SiF6²⁻ ion in water solution, octahedral, S = 0 by ωB97M-V/SMD//B3LYP-D4 with no outer waters → WBI of the Si-F bond 0.49